First-principles data

Calculations on CuSe₃O₉ [Cc, monoclinic] with r²SCAN+U yield an E_form of -0.68 eV atom⁻¹.

Calculations on K3Si(NO3)F6 [P63/mmc] with r2SCAN meta-GGA yield an E_form of -2.58 eV atom⁻¹.